Simulation summary

Formula & Symmetry & Functional & Calculated bandgap energy [eV] \\
\hline
ScCoNiSn & F-43m & DFT-r2SCAN & 0.00 \\